r2SCAN+rVV10 run on freestanding (111)-oriented ZrO2 thin film 3 cation layers thick, cut from the ferroelectric orthorhombic Pca2_1 phase, polar c axis, 4 O replaced with F (2 F per O) on each face of a 46 Å² surface cell (remark: not checked against measurements; it may have no barrier to the lower form; only metastable) finished: mean bond length of F bound to 1 cation (at the polarization's negative face) = 1.88 Å, mean Bader charge of F bound to 1 cation (at the polarization's negative face) = -0.64 e, mean bond length of F bound to 2 cations (at the polarization's negative face) = 2.18 Å, mean Bader charge of F bound to 2 cations (at the polarization's negative face) = -0.75 e, mean bond length of F bound to 3 cations (at the polarization's negative face) = 2.21 Å, mean Bader charge of F bound to 3 cations (at the polarization's negative face) = -0.78 e
r2SCAN+rVV10 run on freestanding (011)-oriented HfO2 thin film 8 cation layers thick, cut from the ferroelectric orthorhombic Pca2_1 phase, polar c axis, 1 O replaced with F (2 F per O) on each face of a 37 Å² surface cell (remark: not checked against measurements; it may have no barrier to the lower form; only metastable) finished: mean bond length of F bound to 1 cation (at the polarization's positive face) = 1.91 Å, mean Bader charge of F bound to 1 cation (at the polarization's positive face) = -0.70 e, mean bond length of F bound to 2 cations (at the polarization's positive face) = 2.16 Å, mean Bader charge of F bound to 2 cations (at the polarization's positive face) = -0.79 e, mean bond length of O bound to 3 cations (at the polarization's positive face) = 2.10 Å, mean Bader charge of O bound to 3 cations (at the polarization's positive face) = -1.29 e
r2SCAN+rVV10 run on unsupported 8-cation-layer Hf0.5Zr0.5O2 (-111) slab cleaved from the monoclinic P21/c phase, ordering: alternating Hf/Zr planes, surface substitution: O → 2 F, substitutions per face per cell: 4, cell area: 44 Å² (remark: not checked against measurements) finished: mean bond length of F bound to 1 cation (at the face with the higher vacuum level) = 1.88 Å, mean Bader charge of F bound to 1 cation (at the face with the higher vacuum level) = -0.64 e, mean bond length of F bound to 2 cations (at the face with the higher vacuum level) = 2.15 Å, mean Bader charge of F bound to 2 cations (at the face with the higher vacuum level) = -0.72 e, mean bond length of F bound to 3 cations (at the face with the higher vacuum level) = 2.27 Å, mean Bader charge of F bound to 3 cations (at the face with the higher vacuum level) = -0.79 e